Simulation summary

intermetallic ScHfCo4 in F-43m, cubic; LDA; density of states within about 0.4 eV of the Fermi energy 1.270 states/eV per atom
AsCo6P5Ta3 in C2/m, monoclinic, near pair; r²SCAN; density of states within about 0.4 eV of the Fermi energy 0.556 states/eV per atom; E_int of the pair (< 0 for attraction) -0.028 eV
GeIr4Si3Y2 in P-4m2, tetragonal, neutral Ir vacancy (site 2 of 3), 30-atom supercell; GGA-PBEsol; density of states within about 0.4 eV of the Fermi energy 0.493 states/eV per atom
intermetallic Nb14WZn in P4/mmm, tetragonal; GGA-PBEsol; density of states within about 0.4 eV of the Fermi energy 1.046 states/eV per atom
HfRuPtSi2 (hafnium ruthenium platinum silicide) in I-4m2, tetragonal, neutral Hf on the Ru site, 45-atom supercell; TASK; density of states within about 0.4 eV of the Fermi energy 0.326 states/eV per atom
FeCoPt6Ni6 in Cm; GGA-PBEsol; density of states within about 0.4 eV of the Fermi energy 1.242 states/eV per atom; spin polarisation in the vicinity of the Fermi level -51.35 %; maximum atom-resolved spin moment 2.917 Bohr magnetons; excess enthalpy over a mechanical mixture of R3m CoPt3Ni3 and R3m FePt3Ni3 -4.984 meV per atom
A15 Nb3Si in Pm-3n, Sb substituting for Si, 1 in 8; GGA-PBEsol; density of states within about 0.4 eV of the Fermi energy 1.037 states/eV per atom
hP16-tungsten triboride, neutral W interstitial, 48-atom supercell; HSE; density of states within about 0.4 eV of the Fermi energy 0.189 states/eV per atom
intermetallic TaMnPd6 in P4/mmm, tetragonal; GGA-PBEsol; density of states within about 0.4 eV of the Fermi energy 0.426 states/eV per atom; spin polarisation in the vicinity of the Fermi level 25.18 %; maximum atom-resolved spin moment 4.059 Bohr magnetons
Cs2HgF6 (cesium mercury fluoride) in Fm-3m, cubic, neutral Cs interstitial, 36-atom supercell; MS-B86bl; density of states within about 0.4 eV of the Fermi energy 0.552 states/eV per atom
ordered Hf2Sb0.75As0.25 in Amm2, orthorhombic; r²SCAN; density of states within about 0.4 eV of the Fermi energy 0.560 states/eV per atom; excess enthalpy over a mechanical mixture of I4/mmm Hf2As and I4/mmm Hf2Sb 22.61 meV per atom
La6IrTe2 (lanthanum iridium telluride) in P31m, trigonal, substitutional Se impurity at the Te site, sublattice concentration 1/6; r²SCAN; density of states within about 0.4 eV of the Fermi energy 0.976 states/eV per atom
intermetallic AgCu3Al6 in P3m1, trigonal; r2SCAN+SOC; density of states within about 0.4 eV of the Fermi energy 0.240 states/eV per atom
Si4C in I41/amd; rMS-RPBEl; density of states within about 0.4 eV of the Fermi energy 0.086 states/eV per atom
Mg2Ni3Si in R-3m, neutral Si-on-Ni antisite, 24-atom cell; rev-vdW-DF2; density of states within about 0.4 eV of the Fermi energy 0.448 states/eV per atom
intermetallic LaAg3Al2 in P6/mmm, hexagonal, substitutional Pb impurity at the Al site, sublattice concentration 1/12; HSE; density of states within about 0.4 eV of the Fermi energy 0.467 states/eV per atom